Calculated properties

Cu2Co3O4 (Pc) by r2SCAN+U => mass density 5.69 g cm⁻³, formation energy ΔEcp relative to the most competing phases 41 meV per atom
Fe4S3 (Cmcm) by r2SCAN+rVV10 => mass density 4.35 g cm⁻³, formation energy ΔEcp relative to the most competing phases 48 meV per atom, cohesive energy of the solid 4.54 eV atom⁻¹, density of states at the Fermi energy 0.11 per eV per atom
InAlO3 (C2/m) by DFT-r2SCAN => mass density 5.35 g cm⁻³, cohesive energy of the solid 5.45 eV atom⁻¹
La2FeS4 (P2/c) by r2SCAN+rVV10 => mass density 4.48 g cm⁻³, formation energy ΔEcp relative to the most competing phases 65 meV per atom, cohesive energy of the solid 5.57 eV atom⁻¹; vs measured: La2FeS4 (monoclinic superstructure): density 4.98 g/cm³ (X-ray density, X-ray diffraction)